First-principles data

crystal; space group; system; functional; V/N [Å3/atom]
hexagonal zirconium disulfide (ZrS2); P63mc, no. 186; -1.5% biaxial strain parallel to (0001); BEEF-vdW; 24.3